Calculated properties

GGA-PBEsol gives a (110)-oriented surface of Pt5Rh4Zn (P4/mmm, no. 123) (thickness t = 7.7 Å) a density of states within about 0.2 eV of the Fermi energy of 1.539 states/eV per atom. HSE12 gives a (110)-oriented surface of CoMn3 (P4/mmm, no. 123) (thickness t = 3.9 Å) a density of states within about 0.2 eV of the Fermi energy of 0.343 states/eV per atom, a near-EF spin polarization of -35.39 % and a maximum spin magnetic moment on a single atom of 3.978 Bohr magnetons. r2SCAN meta-GGA gives B2Cr2Ni (Immm, no. 71) a density of states within about 0.2 eV of the Fermi energy of 0.527 states/eV per atom. r2SCAN meta-GGA predicts that a (010)-oriented surface of Ir2Rh3 (P21/m, no. 11) (thickness t = 5.7 Å) (remark: doubtful) has a density of states within about 0.2 eV of the Fermi energy of 1.440 states/eV per atom. GGA-PBEsol gives a (100)-oriented surface of BaInP (Pnma, no. 62) (thickness t = 15.2 Å) a density of states within about 0.2 eV of the Fermi energy of 0.433 states/eV per atom. DFT-LDA predicts that a (11-20)-oriented surface of As2Cu2Y (P-3m1, no. 164) (thickness t = 4.0 Å) has a density of states within about 0.2 eV of the Fermi energy of 0.635 states/eV per atom. DFT-LDA predicts that C2Ta3 (R-3c, no. 167) has a density of states within about 0.2 eV of the Fermi energy of 0.480 states/eV per atom. r2SCAN meta-GGA gives a (100)-oriented surface of CaCoGe2Mn (I-4m2, no. 119) (thickness t = 3.9 Å) a density of states within about 0.2 eV of the Fermi energy of 0.534 states/eV per atom, a near-EF spin polarization of -6.69 % and a maximum spin magnetic moment on a single atom of 3.704 Bohr magnetons. GGA-PBEsol gives a (110)-oriented surface of IrNbTaTi (F-43m, no. 216) (thickness t = 6.7 Å) a density of states within about 0.2 eV of the Fermi energy of 1.177 states/eV per atom. r2SCAN meta-GGA predicts that a (100)-oriented surface of AlCoGe (P4/nmm, no. 129) (thickness t = 7.8 Å) has a density of states within about 0.2 eV of the Fermi energy of 0.559 states/eV per atom, a near-EF spin polarization of -10.46 % and a maximum spin magnetic moment on a single atom of 0.279 Bohr magnetons. r²SCAN+rVV10 predicts that GeNiV (P21/m, no. 11) has a density of states within about 0.2 eV of the Fermi energy of 0.564 states/eV per atom. HSE06 hybrid DFT predicts that the (0001) surface of Pt2ZnGe2 (P-3m1) (10.3 Å film) has a density of states within about 0.2 eV of the Fermi energy of 0.179 states/eV per atom. OFR2 gives a (100)-oriented surface of Nb3Rh7 (C2/m, no. 12) (thickness t = 20.6 Å) a density of states within about 0.2 eV of the Fermi energy of 0.714 states/eV per atom. OFR2 predicts that MoNbTi (P3m1, no. 156) has a density of states within about 0.2 eV of the Fermi energy of 1.190 states/eV per atom and a mean magnitude of the group velocity on the Fermi surface of 3.184 10⁵ m/s. optB88-vdW gives a (110)-oriented surface of AuW (Pm-3m, no. 221) (thickness t = 13.6 Å) a density of states within about 0.2 eV of the Fermi energy of 1.057 states/eV per atom. GGA-PBEsol predicts that a (110)-oriented surface of CoGa2Ru (Fm-3m, no. 225) (thickness t = 8.3 Å) has a density of states within about 0.2 eV of the Fermi energy of 1.097 states/eV per atom.